Computed values

LDA predicts that W2CoB2 (#71) has an electronic density of states near the Fermi level (within about 0.2 eV) of 0.477 states/eV per atom.
PBE+D3(BJ) predicts that the (100) facet of CaZn2Si2 (#44) (4.1 Å film) (remark: doubtful) has an electronic density of states near the Fermi level (within about 0.2 eV) of 0.342 states/eV per atom.
PBEsol gives the (0001) facet of omega-Ti (13.0 Å film) an electronic density of states near the Fermi level (within about 0.2 eV) of 1.277 states/eV per atom.
LDA predicts that a freestanding sheet of VSnS2Se2 (#6) (1 layer) has an electronic density of states near the Fermi level (within about 0.2 eV) of 0.503 states/eV per atom.
PBE gives the (101) facet of RhPt (#123) (6.8 Å film) an electronic density of states near the Fermi level (within about 0.2 eV) of 2.234 states/eV per atom.
PBE gives the (110) facet of Co2PdNi (#47) (4.2 Å film) an electronic density of states near the Fermi level (within about 0.2 eV) of 1.214 states/eV per atom, a degree of spin polarisation around EF of -73.09 % and a max. atomic spin moment ms of 1.865 Bohr magnetons.
PBE predicts that the (001) surface of PtCu2Al2 (C2/m) (17.8 Å film) has an electronic density of states near the Fermi level (within about 0.2 eV) of 0.307 states/eV per atom.
LDA predicts that the (001) facet of ordered NiGe0.5Si0.5 (#11) (5.8 Å film) (remark: doubtful) has an electronic density of states near the Fermi level (within about 0.2 eV) of 0.551 states/eV per atom.
AM05 predicts that AuCuIn2 (#164) has an electronic density of states near the Fermi level (within about 0.2 eV) of 0.411 states/eV per atom and a Fermi-surface average of vF of 10.52 10⁵ m/s.
r2SCAN gives TaWN2 (P3m1) an electronic density of states near the Fermi level (within about 0.2 eV) of 0.730 states/eV per atom and a Fermi-surface average of vF of 2.795 10⁵ m/s.
LDA gives a (10-10)-oriented slab of CuNiTe2 (about 7 Å thick, with Se for the outermost Te) an electronic density of states near the Fermi level (within about 0.2 eV) of 0.811 states/eV per atom.
PBEsol predicts that the (010) surface of CoFe (Cmmm) (4.0 Å film) has an electronic density of states near the Fermi level (within about 0.2 eV) of 0.826 states/eV per atom, a degree of spin polarisation around EF of -60.88 % and a max. atomic spin moment ms of 2.814 Bohr magnetons.